{"formula": "Hf3Fe2Rh3Sn3", "sg": "Imm2", "xc": "r²SCAN", "E_f [eV per atom]": -0.60}
{"formula": "Sr3Y2P4", "sg": "C2/m", "xc": "r²SCAN", "average volume per atom [Å³/atom]": 27.9}
{"formula": "monoclinic Sc2TaS5 (scandium tantalum sulfide)", "sg": "C2/m", "xc": "r2SCAN+rVV10", "average volume per atom [Å³/atom]": 20.7}
{"formula": "rhombohedral GaTi3N4 (gallium titanium nitride)", "sg": "R3m", "xc": "r²SCAN", "E_f [eV per atom]": -1.51}
{"formula": "inverse spinel Mn2NiO4", "sg": "P4_122", "xc": "r2SCAN+U", "stabilisation energy of spiral magnetic order with respect to the lowest-energy collinear order [meV per magnetic atom]": 0.0, "spin-spiral twist rate q [° per nm]": 0, "canting angle from collinear alignment of the spin spiral's closest spins that rotate relative to each other [°]": 0.00, "fractional lowering of the spin-twist energy by competing exchange [%]": 15}
{"formula": "monoclinic VTaO3F4", "sg": "Cc", "xc": "r²SCAN", "shear modulus G [GPa]": 10, "elastic modulus (E) [GPa]": 23}
{"formula": "tetragonal CoCrF7 (cobalt chromium fluoride)", "sg": "I4/m", "xc": "r2SCAN+U+rVV10", "E_f [eV per atom]": -2.36}
{"formula": "trigonal intermetallic AgSn2Bi3", "sg": "P3m1", "xc": "r2SCAN+rVV10", "E_f [eV per atom]": 0.02}